According to HSE, Fr3BiF7 (Cm) has a magnitude of the largest Bi magnetic moment within atomic spheres of 0.16 μB and a magnitude of the largest F magnetic moment within atomic spheres of 0.11 μB.
At the HSE level, rhombohedral CrTlNa2Br6 (R3, #146) shows a magnitude of the largest Cr magnetic moment within atomic spheres of 2.95 μB.
According to HSE, monoclinic Ag2SiF8 (C2/m, #12) has a magnitude of the largest Ag magnetic moment within atomic spheres of 0.61 μB and a magnitude of the largest F magnetic moment within atomic spheres of 0.15 μB.
At the HSE level, KWF6 (P-1) shows a magnitude of the largest W magnetic moment within atomic spheres of 0.44 μB.